Calculated properties

## tetragonal LiNd₂AgBi₄ (P-4m2)
GGA-PBE results
D(E) averaged from about 0.2 eV below to about 0.2 eV above E_F: 1.237 states/eV per atom
spin polarization near the Fermi level: 65.67 %
largest single-site spin moment (m_max): 3.116 μB